First-principles data

Li3LaPBi (P3m1) by PBE => bulk modulus K 45 GPa
Mg4Zr2SiGeN8 (P1) by SevenNet-l3i5 (machine-learned potential) => bulk modulus K 139 GPa